Simulation summary

1. MnFe3N in P4/mmm, +6.75% shear strain between [001] and [110]: PW91 net moment 1.87 μB per atom
2. manganese(II) bromide (MnBr2) in C2/m, with the lattice vectors of MnCl2: DFT (LDA) net moment 0.00 μB per atom
3. EuCaHfTiO6 in F-43m: DFT (PBE) net moment 0.70 μB per atom
4. Fe2PtPd3Ni2 in Amm2, +1.2% uniaxial strain along [010]: DFT (PBEsol) net moment 1.14 μB per atom
5. MgZn2-type HfFe2, with the lattice vectors of TiFe2: DFT (PBEsol) net moment 0.33 μB per atom [experimental value: unstrained HfFe2 (MgCu2 type, Fd-3m): saturation moment per atom = 0.973 μB]
6. TiMoS2Te2 in P-6m2, -1.5% biaxial strain parallel to (0001): PBE+D3(BJ) net moment 0.04 μB per atom
7. nickel (Ni): TPSS net moment 0.60 μB per atom [experimental value: saturation moment per atom = 0.6 μB (bulk)]
8. SrCeH6 in R-3m: DFT (PBEsol) net moment 0.02 μB per atom